First-principles data

At the HSE06 level, a Si dangling bond (backed by three O) near the interface of SiO2 on Si(001) (model 4) (3.3 Å into the amorphous SiO2 from interface 1, Fermi level at the VBM of Si, against H2 molecules) (remark: one site in one model; not checked against measurements) shows a formation energy in charge state 0, referenced to the H-passivated site of 1.97 eV and a formation energy in charge state -1, referenced to the H-passivated site of 4.06 eV.